Calculated properties

| Crystal | Method | Remark | Upper bound on log10(k_∞/cm³ molecule⁻¹ s⁻¹) at 100 °C | Upper bound on log10(k_∞/cm³ molecule⁻¹ s⁻¹) at 200 °C | Upper bound on log10(k_∞/cm³ molecule⁻¹ s⁻¹) at 300 °C | Upper bound on log10(k_∞/cm³ molecule⁻¹ s⁻¹) at 400 °C |
|---|---|---|---|---|---|---|
| gas-phase ligand-exchange reaction ZrCl4 + AlH(CH3)2 → ZrHCl3 + Al(CH3)2Cl | collision-limit rate theory on CCSD(T)//ωB97X-D3(BJ) | not checked against measurements; no saddle was found, and the real rate may be far lower | -12.8 | -11.9 | -11.3 | -10.9 |
| gas-phase ligand exchange CuI + SiH3N(CH3)2 → Cu(N(CH3)2) + SiH3I | collision-limit rate theory on PW6B95-D3(BJ)//ωB97X-D3(BJ) | not checked against measurements; no saddle was found, and the real rate may be far lower; the pair may be trapped as a complex | -32.1 | -27.2 | -24.0 | -21.7 |
| the gas-phase silylation ScBr3 + SiH2Cl2 → Sc(SiHCl2)Br2 + HBr | collision-limit rate theory on PW6B95-D3(BJ)//ωB97X-D3(BJ) | not checked against measurements; no saddle was found, and the real rate may be far lower | -30.4 | -26.0 | -23.1 | -21.1 |
| the gas-phase ligand exchange In(CH3)3 + Al(C2H5)3 → In(C2H5)(CH3)2 + Al(C2H5)2(CH3) | collision-limit rate theory on r2SCAN-D4//ωB97X-D3(BJ) | not checked against measurements; no saddle was found, and the real rate may be far lower | -9.6 | -9.6 | -9.5 | -9.5 |
| gas-phase ligand-exchange reaction AlCl3 + Al(C2H5)3 → Al(C2H5)Cl2 + Al(C2H5)2Cl | collision theory for hard spheres 5 Å across | not checked against measurements; no saddle was found, and the real rate may be far lower | -9.6 | -9.5 | -9.5 | -9.4 |
| gas-phase ligand-exchange reaction Ni(CH2CHCH2)2 + BH3 → NiH(CH2CHCH2) + BH2CH2CHCH2 | collision-limit rate theory on PBE0-D3(BJ)//ωB97X-D3(BJ) | not checked against measurements; no saddle was found, and the real rate may be far lower | -22.9 | -19.4 | -17.1 | -15.6 |
| gas-phase reaction between NbCl5 and SiF2 yielding the insertion product Nb(SiClF2)Cl4 | collision theory for hard spheres 5 Å across | not checked against measurements; no saddle was found, and the real rate may be far lower; may be far slower at low pressure | -9.5 | -9.5 | -9.4 | -9.4 |
| protonolysis reaction GaF3(g) + N2H4(g) → Ga(NH2NH)F2(g) + HF(g) | collision-limit rate theory on CCSD(T)//ωB97X-D3(BJ) | the same calculation in ωB97M-V missed its lab check on rates; no saddle was found, and the real rate may be far lower; the pair may be trapped as a complex | -13.2 | -12.3 | -11.8 | -11.4 |